Computed values

formula  symmetry  case  method  change in relaxation volume upon pair formation [Å3]  maximum host-atom displacement [Å]  q_Bader(Ru) [e]  nearest Ru–Mo separation [Å]  displacement of Ru from the ideal lattice site [Å]  q_Bader(H) [e]
Mo  Im-3m  Ru-H pair (Ru on Mo's site and interstitial H), 108-site supercell, 4.76 Å apart, sharing 1 host neighbour, H beside 4 Mo  DFT-r2SCAN  0.0  0.12  -0.83  2.74  0.01  -0.53